First-principles data

When Ga3Al2As3Sb2 [I-4m2, #119] (+1.5% strain applied along the [110] axis) is calculated with PET-OMat-S (machine-learned potential), the mean atomic volume is 26.4 Å^3/atom.